DFT results

Q: What does HSE06//r2SCAN+rVV10 give for the removal of one surface atom as NH3(g) on GaN(0001), with NH2 on three in four of the top Ga atoms and NH3 on the rest, after adsorbing 7.6 HCl per nm² (1.05 nm² cell) (remark: not checked against measurements; a rebuilt layer, which a real surface needn't reach; an upper bound; the polar slab has an unscreened field)?
A: The ΔE_rem (minimum over sites found, any ligands supplied by the surface) is 0.80 eV.

Q: What does RPBE//r2SCAN+rVV10 give for the removal of one surface atom as ZrCl4(g) on ZrN(100) + 9.5 Cl/nm² (adsorbed on the bare surface) (0.84 nm² surface cell) (remark: not checked against measurements; an upper bound)?
A: The ΔE_rem (minimum over sites found, any ligands supplied by the surface) is 0.55 eV.

Task: estimate the HSE06//r2SCAN+rVV10 result for the removal of one surface atom as NH3(g) on β-Si3N4(0001) with 6.0 NH2 and 6.0 NH per nm², after adsorbing 1.3 HF per nm² (1.50 nm² surface cell) (remark: not checked against measurements; an upper bound).
Answer: ΔE_rem (minimum over sites found, any ligands supplied by the surface) 0.18 eV

Q: What does rev-vdW-DF2//r2SCAN+rVV10 give for the removal of one surface atom as SiBr2(g) on silicon (111) surface, initially bare with a (2×2) adatom and rest-atom structure, with 3.9 × 10¹⁴ Br atoms/cm² adsorbed (1.53 nm² surface cell) (remark: not checked against measurements; an upper bound)?
A: The ΔE_rem (minimum over sites found, any ligands supplied by the surface) is 4.22 eV.